{"formula": "nitrided SiO2 film on the polar 4H-SiC surfaces", "case": "interstitial H (charge -1; 0.2 Å into the amorphous SiO2 from the interface at the C face (000-1) of 4H-SiC; nearest its centre are H at 0.0 Å, C at 1.1 Å and O at 2.2 Å) in a stack", "xc": "PBEsol on HSE06 geometries", "remark": "atoms' shifts narrowly missed their lab check; one small model of the interface; atoms move off their sites", "defect-induced C 1s BE shift in the initial-state approximation (one atom, 1.1 Å from the defect center) [eV]": -2.53, "defect-induced O 1s BE shift in the initial-state approximation (one atom, 2.2 Å from the defect center) [eV]": -1.68, "defect-induced initial-state Si 2p binding-energy shift averaged over 2 atoms 2.3 Å from the defect center [eV]": -0.57, "defect-induced O 1s BE shift in the initial-state approximation (one atom, 2.3 Å from the defect center) [eV]": -0.31, "initial-state Si 2p core-level shift (CLS) in binding energy due to the defect for a single atom at 2.5 Å from its centre (lower in value of 2 inequivalent sites there) [eV]": -0.62, "initial-state Si 2p BE shift due to the defect for the atom with the higher of 2 distinct values 2.5 Å from its center [eV]": -0.06}